Relaxed structures from a DFT study of interstitial O near the interface of amorphous Al2O3 on amorphous SiO2

They can include metastable forms and reference structures, such as a clean host or a free molecule. Learned potentials proposed many of the starting structures, and made any amorphous part.

A periodic cell (Al104O297Si70, charge -1, net moment 1 μB), relaxed in HSE06:
471
Lattice="11 11 0 -11 11 0 0 0 24.3453" pbc="T T T"
Al 2.342 8.422 0.061
Al 5.354 11.992 0.13
Al 2.489 13.863 0.114
Al 2.361 19.447 0.084
Al 2.513 2.878 0.165
O 2.859 6.335 0.216
Si -3.867 7.373 0.233
Al -5.627 11.962 0.164
O 2.843 17.29 0.202
O 1.056 1.924 0.411
Si -2.115 5.106 0.41
Si 7.118 7.434 0.361
O -6.82 8.665 0.368
O 4.138 8.73 0.377
O 1.007 12.946 0.367
O -6.91 13.127 0.517
O 4.062 13.13 0.523
Si -2.119 16.155 0.499
O -8.578 10.278 0.649
O 2.3 10.299 0.629
Al -5.016 15.84 0.626
Al 5.969 15.767 0.58
Al -10.088 11.183 0.821
Al 0.786 11.225 0.793
Al -0.489 2.754 0.889
Al -0.503 13.808 0.898
O -3.372 4.32 1.133
O -4.931 6.495 1.137
O 6.033 6.554 1.242
Al -1.164 7.734 1.229
O -2.917 8.274 1.239
O -3.374 15.36 1.203
O -1.512 12.484 1.257
O 9.449 12.485 1.264
Al -1.15 18.73 1.317
O 8.093 8.278 1.382
O -1.444 6.001 1.622
Al 3.777 10.051 1.606
O 1.835 7.989 1.705
Al -7.127 9.938 1.688
O 5.154 11.143 1.714
O 2.583 14.644 1.724
O -1.432 17.006 1.733
O 1.812 18.976 1.709
O 2.657 3.67 1.777
O -5.859 11.165 1.771
Al 2.377 6.317 1.948
Al 2.354 17.301 1.924
O -5.591 15.103 2.087
O 5.416 15.071 2.078
Al -6.814 13.911 2.187
Al 4.122 13.949 2.217
O -0.084 3.506 2.427
O -0.11 14.537 2.454
O -0.506 8.514 2.599
O -10.385 10.805 2.55
O 0.597 10.87 2.554
Al 8.498 12.234 2.646
Al -2.511 12.266 2.62
O -0.49 19.462 2.707
Al -3.605 9.075 2.826
O -3.494 10.817 2.843
O 7.497 10.794 2.844
O 1.176 5.504 2.915
Al -5.555 6.744 2.859
O -5.214 8.438 2.859
Al 1.238 9.187 2.886
Al -3.865 4.082 2.986
Al -0.685 5.117 2.98
Al 5.417 6.735 2.993
Al 7.429 9.049 3.002
O 1.203 16.505 2.992
Al 1.242 20.122 2.99
O 5.831 8.399 3.097
O 7.058 13.243 3.089
O -3.949 13.254 3.053
Al -3.901 15.093 3.058
Al -0.721 16.109 3.129
O 3.712 17.399 3.094
Al 1.532 3.66 3.183
O 3.658 6.428 3.212
O -7.956 9.761 3.228
O 3.065 9.851 3.192
Al 1.518 14.677 3.172
Al -5.099 11.842 3.329
Al 5.917 11.816 3.252
O 4.369 12.878 3.588
O -2.242 4.366 3.682
O -6.572 12.99 3.656
O -2.284 15.351 3.775
Al 0.308 0.882 3.924
O 1.669 1.976 3.861
O -4.584 5.616 3.861
Al 0.25 11.865 3.965
O -1.432 12.418 4.035
O -4.711 16.532 3.978
O -2.64 8.339 4.08
O 9.567 12.327 4.053
O 1.519 13.055 4.052
O 2.929 14.971 4.248
O -0.82 6.224 4.325
Al -0.825 7.955 4.329
O -2.592 19.382 4.274
Al -0.81 18.943 4.441
O 2.727 4.052 4.463
O 0.947 8.539 4.513
O -0.804 17.207 4.494
O -5.53 10.644 4.602
Al 3.897 10.225 4.7
O 5.572 10.791 4.679
Al 3.094 16.666 4.667
O 0.952 19.514 4.65
Al 3.021 5.731 4.796
Al -7.217 10.157 4.767
Al -7.829 13.325 5.002
Al 3.15 13.285 4.959
Al -1.856 5.129 5.345
O -0.079 3.145 5.517
O -10.777 10.948 5.454
O 0.215 10.855 5.466
Al -1.702 13.436 5.476
Al -1.856 16.127 5.525
Al -1.549 2.224 5.577
O 3.546 8.752 5.636
O -7.997 11.537 5.572
O 2.989 11.489 5.566
O -0.4 14.63 5.588
Al -4.75 5.9 5.705
O -7.522 8.702 5.742
O 4.494 16.57 5.671
O 4.394 5.658 5.838
Al -3.121 8.165 5.798
Al -4.799 16.891 5.836
O -3.083 17.306 5.94
O 2.083 17.361 5.933
O -2.985 6.341 5.985
Al 7.897 8.103 6.048
Al 1.851 8.313 5.958
O -4.415 12.594 6.002
O -2.559 3.572 6.086
O 1.963 6.576 6.092
O -3.026 9.987 6.099
Al -4.536 10.912 6.088
O -4.901 7.671 6.188
O -1.184 8.291 6.185
Al 6.533 10.972 6.238
O -2.779 14.626 6.19
Al 1.774 19.13 6.17
O 7.985 9.957 6.278
O -1.107 19.369 6.297
O 6.073 7.664 6.353
Al 9.751 10.307 6.508
Al -1.329 10.422 6.457
O 6.61 12.629 6.541
Al 1.595 11.125 6.552
Al -9.413 11.245 6.557
O 3.499 13.955 6.636
O -0.689 5.44 6.728
O -1.473 12.236 6.74
O -7.423 13.951 6.714
O 9.466 12.084 6.945
Al -6.296 8.442 6.962
Al 4.677 8.488 6.962
Al -4.148 13.948 7.014
O 6.151 15.544 6.967
Al 0.04 3.904 7.051
Al 7.133 14.118 7.133
O -0.963 16.614 7.133
O -5.433 9.959 7.203
O 5.446 10.051 7.202
O -4.966 15.542 7.196
Al 4.394 15.509 7.159
Al 4.256 4.603 7.318
O 1.651 9.502 7.338
Al -0.185 15.073 7.272
O -9.264 9.709 7.35
Al -1.205 6.904 7.598
O 1.308 1.563 7.675
O 1.608 4.271 7.679
O 1.29 12.424 7.675
O 1.494 15.244 7.655
Al 1.813 5.99 7.828
Al 1.989 16.934 7.794
Al -0.741 18.264 7.78
O 1.069 18.465 7.804
O -0.323 21.31 8.089
O -0.913 10.48 8.215
Al 2.488 13.831 8.184
O 3.722 16.919 8.158
Al -0.384 1.318 8.348
Al 2.566 2.846 8.29
O 3.503 6.048 8.306
Al -0.445 12.268 8.294
O -0.837 3.113 8.391
O 0.432 6.982 8.443
O -2.486 18.754 8.431
O -0.886 14.011 8.528
O -2.235 8.177 8.551
O -7.033 8.779 8.576
O 3.929 8.836 8.575
O -2.299 5.732 8.724
O -4.285 13.487 8.703
O 7.356 14.292 8.93
O 4.249 14.652 8.915
Al -8.677 9.321 9.018
Al 2.338 9.418 9.026
Al -5.358 9.738 8.975
Al 5.506 9.837 8.961
O -6.849 14.813 9.026
Al -2.202 9.81 9.229
O 7.172 10.493 9.234
O -3.759 10.61 9.181
Al -2.03 4.061 9.295
Al -3.26 7.043 9.399
O -6.094 11.325 9.461
O -3.091 15.682 9.463
Al -2.364 17.287 9.539
O -0.612 17.471 9.487
O -4.745 8.033 9.62
Al -4.922 14.987 9.567
O 4.909 11.327 9.71
Al 7.927 8.931 9.781
Al 5.825 14.689 9.782
O 1.876 2.694 9.945
O 6.16 8.405 9.91
O 1.915 13.761 9.884
Al -1.996 14.349 9.852
O 1.882 16.516 9.877
O -8.671 10.825 9.966
O 2.369 10.881 9.989
Al -4.481 12.148 9.995
Al 3.776 16.423 9.972
O -0.272 0.906 10.114
Al 3.7 5.376 10.095
O 1.709 5.456 10.161
Al 0.637 6.876 10.221
O -0.095 12.037 10.184
O 1.792 8.26 10.313
O 5.645 16.348 10.29
O -5.425 16.531 10.299
O 1.897 19.157 10.389
Al 6.58 11.729 10.465
O -2.542 12.713 10.471
O 9.169 9.76 10.712
Al 0.663 17.779 10.685
Al -9.511 12.187 10.793
Al 1.598 12.312 10.822
O -1.312 4.156 10.869
O -1.772 10.158 10.879
Al -6.987 10.976 10.928
O 8.202 12.237 10.902
O -4.968 13.813 11.006
O -2.81 18.269 10.952
O -3.237 6.739 11.124
O 3.896 6.947 11.108
Al 5.719 7.158 11.094
Al 3.95 10.861 11.118
Si 9.48 11.284 11.062
Si -1.413 11.679 11.112
O 5.876 13.485 11.089
O -1.014 15.138 11.099
Al 1.532 15.076 11.103
O 4.031 17.872 11.087
Al -5.136 7.027 11.173
O -0.723 7.296 11.155
Al 1.525 3.937 11.265
Si 2.822 8.034 11.627
Si -7.938 8.087 11.581
O -7.07 9.39 11.608
O -5.145 11.27 11.61
O 3.273 15.179 11.641
O 3.31 4.203 11.668
O -0.277 18.777 11.797
O 3.576 9.373 11.925
O 5.719 10.966 11.908
O -7.961 12.005 11.993
O 0.851 2.293 12.146
Si -1.963 7.044 12.135
O 3.005 12.024 12.071
O 0.94 13.54 12.196
O 1.026 16.532 12.159
O -3.478 4.039 12.3
Si -1.753 18.483 12.255
Si -1.878 4.254 12.374
O -3.252 15.107 12.396
Si -4.532 14.178 12.54
Si -1.711 15.514 12.537
O 0.884 4.904 12.601
O 10.086 11.491 12.564
O -1.11 12.062 12.64
Si 6.369 14.002 12.597
O 6.085 7.716 12.714
O -4.991 7.795 12.741
O 1.892 7.379 12.752
O -1.724 5.72 13.023
O -1.738 17.031 12.987
O 2.346 18.654 12.964
O -2.412 8.219 13.137
Si -0.335 1.869 13.201
Si 3.729 4.103 13.246
Si -4.859 11.39 13.196
Si 3.622 15.036 13.231
O -1.349 3.094 13.336
Si -0.228 13.242 13.329
O 5.222 14.881 13.326
O -5.659 15.049 13.311
O -2.455 19.483 13.292
O -4.126 12.837 13.363
Si 1.596 5.97 13.543
Si 5.996 11.283 13.473
O 6.778 12.713 13.491
Si 1.714 17.246 13.474
Si -7.714 12.148 13.606
O -0.995 14.611 13.649
Si -3.925 8.507 13.696
Si 3.16 12.146 13.704
Si 7.002 8.447 13.803
O -4.056 10.136 13.78
O -7.812 13.728 13.935
O 3.042 5.35 14.028
O -6.279 11.524 13.964
O 3.026 13.725 14.002
O 2.94 16.297 13.982
O 6.698 10.026 14.138
O 4.574 11.563 14.175
O 2.074 11.221 14.441
O -8.772 11.266 14.434
O 0.639 17.461 14.638
O 0.047 1.557 14.73
O 0.638 6.399 14.75
O 0.092 12.722 14.811
O 6.909 7.717 15.238
O -4.047 7.936 15.206
Si -9.919 11.616 15.514
Si 1.006 11.65 15.578
Si 0.001 17.541 16.113
O 0.408 21.295 16.109
Si -0.03 6.542 16.187
O 0.214 10.393 16.153
O -1.202 5.45 16.444
O -0.664 8.014 16.427
O -1.171 16.455 16.397
O -0.64 18.998 16.398
O -9.273 12.418 16.729
Si 6.843 7.849 16.834
Si -4.166 7.929 16.803
O 1.773 12.364 16.781
O -5.616 7.365 17.246
O 1.192 17.282 17.158
Si -0.271 20.341 17.211
O 1.14 6.327 17.265
O 5.406 7.288 17.308
Si -0.321 9.35 17.264
O 7.105 9.426 17.252
O -3.919 9.483 17.3
O -3.222 6.778 17.444
O 8.123 12.232 17.536
O -3.182 17.744 17.496
O -2.823 12.219 17.581
O 1.667 3.79 17.676
Si -2.202 5.566 17.719
O 1.704 14.774 17.69
Si -2.131 16.551 17.71
O -2.866 4.065 17.916
O -7.821 8.349 17.943
O 9.471 10.055 17.906
O -2.77 15.044 17.918
O 3.218 8.337 17.957
Si 7.974 10.62 17.986
Si 1.82 2.252 18.076
O -1.56 9.989 18.057
Si -3.029 10.631 18.067
Si 1.858 13.241 18.109
Si 1.868 16.285 18.212
O 3.428 16.72 18.243
Si 1.831 5.279 18.253
O 3.392 5.704 18.299
Si -6.79 7.149 18.298
Si 4.211 7.112 18.337
O 0.72 8.991 18.431
Si 7.984 13.557 18.534
O 0.684 19.973 18.452
Si -2.971 13.555 18.558
O -7.732 13.002 18.755
O 3.302 13 18.798
O -1.329 6.116 18.979
Si -8.825 9.006 19.015
Si 2.203 9.003 19.012
O -1.249 17.11 18.957
O 0.728 1.722 19.172
O 0.755 12.729 19.201
O -4.462 13.336 19.189
O 6.519 13.295 19.209
O -8.412 10.524 19.264
O 2.6 10.525 19.259
O -3.713 10.821 19.533
O 7.306 10.773 19.465
O 1.054 5.289 19.68
O 1.116 16.35 19.655
O -1.949 2.472 19.772
O -1.935 13.447 19.819
O 4.707 7.238 19.887
O -6.305 7.271 19.854
Si -7.689 11.822 19.862
Si 3.336 11.8 19.886
O -6.178 11.459 20.148
Si 6.349 11.932 20.092
Si -4.674 12.003 20.11
O 4.841 11.399 20.155
Si -0.386 5.781 20.258
Si -0.335 16.788 20.259
O 2.347 8.136 20.373
O 2.322 19.13 20.369
Si 0.796 1.425 20.781
Si 0.819 12.417 20.807
O -1.312 4.726 21.044
O -1.262 15.712 21.017
Si -7.354 7.516 21.078
Si 3.656 7.505 21.098
O -8.608 12.301 21.132
Si -1.451 3.154 21.168
O 2.413 12.266 21.159
Si -1.416 14.148 21.198
O 0.02 0.12 21.304
O 0.018 11.123 21.314
O -0.051 6.859 21.377
O -0.055 17.845 21.418
O 0.039 2.63 21.534
O 6.662 12.238 21.612
O -4.4 12.375 21.627
O 0.077 13.628 21.565
O 3.334 6.178 21.943
O 3.359 17.184 21.928
O -6.711 8.619 22.064
O 4.338 8.577 22.091
O -1.086 8.999 22.104
O -1.07 20.004 22.153
O -2.495 2.858 22.357
O -2.447 13.854 22.401
Si -0.897 10.531 22.531
Si -0.008 7.892 22.605
Si 10.159 10.537 22.565
O -2.324 11.261 22.666
Si -0.019 18.873 22.657
O 8.748 11.286 22.759
Si -3.302 12.532 22.784
Si 7.715 12.512 22.783
O 1.506 8.364 22.922
O 1.499 19.331 22.964
O 2.488 15.025 23.221
O 2.508 4.043 23.278
Si 3.421 5.357 23.333
Si 3.405 16.337 23.306
Si -5.951 9.115 23.368
Si 5.044 9.149 23.393
O -5.842 10.682 23.397
O 5.083 10.721 23.363
O -4.542 8.319 23.499
O 6.469 8.408 23.633
O -6.038 15.939 23.627
O 4.936 15.875 23.595
O -2.978 6.196 23.867
O -0.527 7.383 24.044
O -0.215 10.509 23.974
O -3.012 17.249 23.98
O -0.102 21.525 23.978
O 6.862 12.738 24.128
O -0.563 18.386 24.102
O -1.025 4.094 24.24
O -4.113 12.712 24.16
O -1.044 15.157 24.272

A periodic cell (Al104O297Si70, charge -2), relaxed in HSE06:
471
Lattice="11 11 0 -11 11 0 0 0 24.3453" pbc="T T T"
Al 2.393 19.42 0.033
Al 2.552 2.905 0.147
Si 7.178 7.428 0.104
Al 2.423 8.707 0.091
Al -5.59 12.01 0.126
Al 5.335 11.973 0.172
Al 2.537 13.941 0.172
O 2.888 17.356 0.191
O 1.065 1.98 0.333
Si -3.829 7.453 0.288
O -6.806 8.727 0.339
O 4.241 8.691 0.272
Si -2.076 5.186 0.437
O 3.07 6.13 0.38
O 1.09 12.984 0.423
Si -2.114 16.162 0.406
O -6.865 13.159 0.506
O 4.101 13.187 0.538
O -8.634 10.303 0.582
Al 6.023 15.846 0.587
O 2.563 10.376 0.739
Al -10.126 11.252 0.727
Al -5.041 15.961 0.676
Al -0.441 2.852 0.85
Al 1.041 11.251 0.868
Al -0.466 13.813 0.88
O -3.332 4.375 1.136
O 6.165 6.652 1.066
O 8.13 8.407 1.069
O -3.373 15.418 1.148
O -1.533 1.588 1.165
O -4.901 6.569 1.187
O -1.52 12.53 1.213
Al -1.145 18.792 1.161
Al -1.094 7.768 1.281
O -2.852 8.33 1.283
Al -7.165 10.055 1.577
O -1.418 17.072 1.604
O -1.425 6.052 1.677
O 1.984 8.049 1.689
O -5.829 11.192 1.726
O 1.906 19.014 1.685
O 2.662 3.603 1.794
Al 4.203 9.709 1.85
O 5.174 11.201 1.777
O 2.667 14.752 1.784
Al 2.402 17.331 1.933
Al 2.537 6.395 2.02
O -5.571 15.148 2.125
O 5.458 15.131 2.068
Al -6.779 13.94 2.188
Al 4.192 13.975 2.203
O -0.025 3.579 2.404
O -0.063 14.583 2.411
O -10.346 10.928 2.481
Al 8.509 12.309 2.538
O -0.458 19.598 2.505
O -0.381 8.497 2.641
Al 7.389 9.157 2.609
O 0.689 10.854 2.579
Al -2.498 12.296 2.574
O 5.663 8.662 2.675
O 7.509 10.88 2.745
O -3.491 10.851 2.804
Al 1.284 20.239 2.822
Al -5.547 6.778 2.927
Al -3.551 9.107 2.861
Al 1.365 9.19 2.943
Al -3.857 4.128 3.005
Al -0.63 5.16 3.012
O 1.278 5.57 2.954
O -5.143 8.449 2.977
Al -3.914 15.181 3.045
Al -0.68 16.188 2.974
O 1.21 16.568 2.971
O -7.916 9.912 3.15
O -3.921 13.296 3.096
O 7.091 13.296 3.116
Al 1.583 3.733 3.201
Al 1.529 14.708 3.205
O 3.706 17.445 3.171
O 3.157 9.787 3.293
Al -5.064 11.868 3.269
Al 5.92 11.889 3.296
O 3.726 6.616 3.4
Al 5.472 7.112 3.636
O -6.58 12.971 3.64
O -2.226 4.402 3.666
O 4.432 13.042 3.663
O -2.235 15.418 3.668
O 8.318 8.334 3.824
Al 0.333 0.921 3.904
O -1.387 1.39 3.922
O -4.647 5.597 3.933
O 1.666 13.011 3.885
O 1.641 2.07 3.973
Al 0.321 11.893 3.959
O -1.404 12.364 3.966
O -2.554 8.38 4.086
O -4.612 16.595 4.064
Al -0.81 19.058 4.211
O -0.863 17.324 4.29
O 2.843 4.113 4.442
O -0.782 6.243 4.368
Al -0.746 7.976 4.373
O 2.761 15.084 4.447
O 0.999 19.563 4.429
O 1.016 8.561 4.583
Al -7.149 10.297 4.676
O -5.457 10.799 4.656
O 5.513 10.86 4.702
Al 3.874 10.216 4.841
Al 3.004 16.779 4.756
Al 3.029 5.794 4.874
Al 3.139 13.333 4.996
Al -7.833 13.362 5.005
Al -1.853 5.139 5.35
O 6.01 7.812 5.273
Al -1.94 16.257 5.294
Al -1.646 2.377 5.366
O -0.249 3.417 5.399
O -10.732 10.93 5.403
Al -1.621 13.379 5.4
O -0.113 14.235 5.428
Al 7.858 8.302 5.54
O 0.206 10.904 5.478
O -7.466 8.802 5.591
O -7.997 11.544 5.608
O 2.957 11.517 5.639
Al -4.797 5.917 5.758
Al -3.098 8.169 5.784
O 3.584 8.726 5.758
O 4.37 16.753 5.82
O 7.93 10.096 5.919
Al 1.828 19.348 5.917
O -1.209 19.553 5.922
O -2.741 3.603 6.01
O 4.371 5.87 5.975
O -3.015 6.347 5.974
O -2.646 14.672 6.035
Al -4.753 17.025 6.037
Al 1.898 8.309 6.05
O -3.038 9.992 6.094
O -2.944 17.539 6.068
O 1.938 17.606 6.078
O 1.912 6.558 6.174
O -4.896 7.708 6.161
O -1.18 8.3 6.214
Al -4.506 10.971 6.193
Al 9.662 10.398 6.332
Al 6.451 10.974 6.26
Al -1.343 10.438 6.443
O -4.415 12.605 6.53
Al 1.548 11.138 6.618
Al -9.425 11.169 6.559
O -1.569 12.236 6.733
O 9.478 12.22 6.661
O 6.448 12.601 6.717
O -7.546 13.987 6.699
O 3.465 13.971 6.693
O -0.765 16.458 6.679
O -0.772 5.453 6.792
Al 4.873 8.158 6.935
Al -6.299 8.493 6.861
O -4.988 15.428 6.917
Al -0.1 14.905 7.011
O 6.024 15.569 7.006
Al -0.1 3.893 7.055
Al -3.91 14.101 7.111
Al 7.026 14.128 7.146
O 5.681 9.737 7.185
O -5.431 9.967 7.238
Al 4.298 4.563 7.313
O -9.35 9.518 7.31
Al 4.261 15.572 7.253
O 1.612 9.511 7.383
Al -1.231 6.907 7.638
O 6.062 6.979 7.642
O 1.209 1.446 7.693
O 1.452 4.201 7.72
O 1.205 12.454 7.715
O 1.463 15.234 7.67
Al -1.446 17.75 7.663
Al 1.722 16.954 7.774
Al 1.744 5.91 7.871
O 10.008 10.444 8.11
O -0.952 10.49 8.188
Al 2.438 13.822 8.237
Al -0.575 1.254 8.28
Al 2.464 2.807 8.258
Al -0.56 12.32 8.327
O 3.428 16.887 8.299
O -0.981 3.056 8.364
O 3.422 5.828 8.393
O -0.959 14.11 8.366
O 0.311 17.912 8.413
O -2.425 19.08 8.412
O 0.397 6.95 8.498
O -2.293 8.109 8.537
O -7.049 8.74 8.491
O 3.939 8.757 8.513
O -2.507 16.65 8.683
O -2.367 5.684 8.763
O -3.723 14.236 8.931
O 7.275 14.298 8.948
Al -8.621 9.374 8.97
Al 2.397 9.362 9.016
Al -5.353 9.592 8.979
Al 5.584 9.624 8.964
O -6.808 14.579 8.974
O 4.163 14.656 8.976
Al 8.787 9.657 9.13
Al -3.764 18.002 9.06
Al -2.13 9.709 9.226
O 7.231 10.476 9.2
Al -2.103 4.027 9.332
O -3.747 10.376 9.315
Al -2.136 15.053 9.313
Al -3.318 6.991 9.418
O -4.84 7.91 9.624
O -6.015 11.101 9.689
O 4.955 11.153 9.671
Al -5.235 14.649 9.813
Al 5.75 14.657 9.82
O 1.869 2.706 9.946
O 6.088 8.179 9.908
O -8.64 10.841 9.938
O 1.859 13.725 9.928
O 2.347 10.839 9.974
O -0.246 0.986 10.127
Al 3.625 16.329 10.084
Al 3.653 5.346 10.159
O 1.671 5.433 10.227
O -0.24 12.038 10.171
O 1.675 16.451 10.165
Al 0.581 17.867 10.172
O 1.822 19.189 10.241
Al 0.628 6.872 10.268
O 1.845 8.195 10.323
O -5.458 16.31 10.335
Al 6.591 11.643 10.447
O 5.543 16.295 10.374
Al -4.41 11.639 10.487
O 9.388 9.844 10.74
O -1.545 9.875 10.835
Al -9.514 12.209 10.776
Al 1.514 12.233 10.795
O -1.3 15.148 10.843
O -1.31 4.134 10.882
O -2.789 12.215 10.9
O 8.207 12.222 10.904
O -3.341 17.724 10.954
O -3.288 6.726 11.147
Al -7.055 10.812 11.073
Al 3.954 10.811 11.082
Si 9.55 11.373 11.134
O -5.165 13.393 11.088
O 5.835 13.415 11.088
O 3.927 17.854 11.087
O -0.762 18.254 11.11
O 3.943 6.845 11.181
Al -5.22 6.955 11.206
O -0.742 7.237 11.198
Si -1.425 11.424 11.191
Al 1.468 3.927 11.292
Al 5.819 7.02 11.261
Al 1.442 14.959 11.255
Si 2.876 7.972 11.638
Si 2.845 18.963 11.563
O 3.276 4.13 11.686
O 3.245 15.148 11.668
O -7.391 9.299 11.824
O 3.603 9.328 11.906
O -5.265 10.897 11.914
O 5.735 10.916 11.891
O -7.989 11.952 12.047
O 3.019 11.981 12.041
Si -2.1 18.076 11.966
Si -2.009 7.039 12.146
O 0.858 2.318 12.17
O -3.492 3.974 12.248
O 0.873 13.363 12.177
O -3.478 14.943 12.193
Si -1.907 15.307 12.334
Si -1.907 4.254 12.378
O 10.101 11.564 12.649
Si -4.627 13.932 12.575
Si 6.35 13.947 12.582
O 0.826 15.941 12.594
O 0.871 4.891 12.657
O -0.912 11.651 12.707
O 1.923 18.369 12.729
O 1.925 7.349 12.775
O -5.055 7.738 12.779
O 5.94 7.652 12.897
O -1.873 16.786 12.934
O -1.797 5.714 13.044
O -2.523 19.247 13.015
O -2.479 8.22 13.139
Si -0.311 1.944 13.266
Si 3.663 4.009 13.275
Si -0.294 13.034 13.29
O -5.737 14.829 13.337
O 5.231 14.856 13.32
Si 3.628 15.021 13.257
O -1.354 3.141 13.377
O -1.327 14.24 13.378
Si -4.972 11.219 13.469
Si 6.015 11.219 13.453
O -4.202 12.658 13.484
O 6.766 12.671 13.489
Si 1.571 16.984 13.529
Si 1.612 5.955 13.575
Si -7.817 12.088 13.672
Si 3.173 12.099 13.668
Si -3.978 8.386 13.773
Si 7.047 8.383 13.788
O 3.05 5.295 14.047
O -7.944 13.67 13.984
O 3.048 13.68 13.987
O 2.997 16.307 14.019
O -4.178 9.987 14.095
O 6.811 9.991 14.082
O -6.406 11.482 14.163
O 4.578 11.474 14.15
O -8.915 11.195 14.434
O 2.055 11.216 14.417
O 0.632 17.428 14.746
O 0.057 1.673 14.808
O 0.683 6.393 14.801
O 0.084 12.763 14.832
O -3.996 7.694 15.236
O 7.103 7.761 15.288
Si -9.977 11.64 15.567
Si 0.995 11.653 15.557
O 0.18 10.4 16.12
Si 0.003 6.538 16.231
Si -0.018 17.526 16.196
O 0.261 21.379 16.178
O -1.204 16.449 16.45
O -1.165 5.445 16.49
O -0.642 8.007 16.45
O -0.634 18.999 16.472
O -9.2 12.394 16.74
Si -4.126 7.831 16.827
O 1.778 12.309 16.783
Si 6.887 7.861 16.872
O -5.577 7.259 17.246
O -3.896 9.415 17.241
O 1.152 6.332 17.333
O 5.415 7.317 17.274
Si -0.311 9.364 17.255
O 7.118 9.434 17.34
O 1.164 17.257 17.252
Si -0.285 20.345 17.284
O -3.172 6.749 17.558
O -2.847 12.193 17.6
O 8.201 12.199 17.611
O -3.198 17.736 17.595
O 1.692 3.785 17.692
O 1.735 14.726 17.666
Si -2.137 5.541 17.787
Si -2.15 16.532 17.769
O -7.778 8.272 17.894
O -2.787 4.036 17.961
O 3.233 8.348 17.962
Si -3.046 10.583 18.036
O -2.795 15.024 17.965
Si 1.855 2.245 18.086
O -1.563 9.977 18.051
O 9.475 9.981 18.076
Si 8 10.604 18.094
Si 1.892 13.195 18.099
Si 1.88 16.223 18.235
Si 1.863 5.269 18.292
O 3.424 5.704 18.29
Si -6.762 7.072 18.287
Si 4.234 7.122 18.329
O 3.442 16.654 18.26
O 0.747 9.052 18.419
O 0.761 20.005 18.452
Si -2.954 13.525 18.596
Si 8.039 13.539 18.586
O 3.345 12.942 18.764
O -7.712 13.023 18.809
O -1.258 6.079 19.045
Si -8.733 8.997 18.964
Si 2.216 8.99 19.032
O -1.225 17.074 18.992
O 0.74 1.687 19.143
O -8.255 10.506 19.142
O 0.806 12.709 19.218
O 6.546 13.305 19.197
O -4.412 13.294 19.292
O 2.644 10.487 19.369
O -3.772 10.726 19.481
O 7.338 10.803 19.569
O 1.109 5.248 19.735
O 1.139 16.236 19.682
O -6.258 7.226 19.833
O -1.868 13.435 19.815
O -1.936 2.46 19.858
O 4.719 7.236 19.883
Si -7.66 11.801 19.87
Si 3.383 11.796 19.91
Si 6.378 11.986 20.145
O 4.887 11.418 20.199
Si -4.628 11.93 20.162
Si -0.326 5.744 20.334
O -6.163 11.506 20.269
Si -0.293 16.746 20.275
O 2.41 19.162 20.34
O 2.324 8.053 20.352
Si 0.779 1.395 20.754
Si 0.891 12.434 20.828
O -1.286 4.71 21.118
Si -7.285 7.525 21.06
Si 3.671 7.519 21.104
O -8.647 12.162 21.12
O -1.232 15.707 21.065
O -0.122 0.163 21.247
Si -1.39 3.132 21.243
O 2.489 12.338 21.17
Si -1.38 14.137 21.208
O 0.155 11.116 21.362
O 0.056 17.84 21.375
O 0.137 2.658 21.512
O 0.01 6.825 21.451
O 6.664 12.42 21.639
O 0.115 13.625 21.579
O -4.216 12.149 21.668
O 3.388 17.208 21.918
O 3.44 6.241 22.042
O -6.584 8.607 22.028
O 4.295 8.727 21.973
O -1.024 19.972 22.096
O -0.948 9.014 22.182
O -2.428 13.835 22.387
O -2.338 2.753 22.485
Si 10.08 10.516 22.518
Si -0.702 10.535 22.623
Si 0.093 18.899 22.585
Si 0.088 7.865 22.674
O 8.613 11.148 22.738
O -2.106 11.282 22.827
Si -3.177 12.475 22.84
Si 7.717 12.485 22.847
O 1.605 19.404 22.862
O 1.605 8.327 22.99
O 2.578 4.033 23.227
O 6.51 8.364 23.34
Si 5.098 9.162 23.278
O 2.533 15.076 23.256
Si 3.454 16.383 23.306
Si 3.532 5.32 23.382
Si -5.916 9.17 23.354
O -5.898 10.741 23.366
O 5.204 10.732 23.351
O -4.486 8.431 23.57
O -5.935 15.828 23.584
O 4.991 15.954 23.599
O -2.848 17.278 23.793
O -2.962 6.273 23.905
O -0.155 21.564 23.915
O 0.057 10.507 24.031
O -0.363 18.415 24.049
O -0.473 7.375 24.099
O -0.971 4.214 24.232
O -4.034 12.662 24.182
O 6.867 12.72 24.191
O -1.016 15.146 24.244
